Calculated properties

hydroxylated α-cristobalite SiO$_2$(101) (single silanols, 4.9 OH/nm²), band of the bend of OH bonded to Hf and Si (mixed with the Si-O stretch of OH bonded to Si; bend of OH bonded to Si; 2 modes per cell) at the reacting site before the step Hf-O-H* + Ti(OMe)4 → Hf-O-Ti(OMe)3* + MeOH (earlier: HfCl4 binds at O-H and loses Cl as HCl, then H2O replaces the grafted group's Cl with OH, releasing HCl (three times)), A$_{cell}$ = 1.6 nm² | r²SCAN+rVV10 | proportion of the band due to the named motion: 36 %